Simulation summary

With DFT (r2SCAN), we obtain for ZrTiSnC [P63mc, no. 186] a magnitude of the Ti quadrupole coupling constant of 9.69 MHz, a highest-frequency Ti NQR line of 2.08 MHz, an electric field gradient (EFG) Vzz at tin nuclei of -30.4 ×10²¹ V/m², an EFG asymmetry parameter η at the Sn site of 0.00, an electric field gradient (EFG) Vzz at carbon nuclei of 0.18 ×10²¹ V/m² and an EFG asymmetry parameter η at the C site of 0.00.
Calculations on elpasolite Cs2LiCeCl6 with r²SCAN+U yield an average Cs Bader charge of 0.88 e, an average Li Bader charge of 0.92 e, an average Ce Bader charge of 2.07 e and an average Cl Bader charge of -0.79 e.